{"compound": "cesium gold sulfide (CsAuS₃)", "space_group": "C2/m", "method": "r2SCAN+rVV10", "crystal density [g cm⁻³]": 4.72, "energy relative to competing phases [meV/atom]": 39, "crystal binding energy relative to isolated atoms [eV per atom]": 3.30}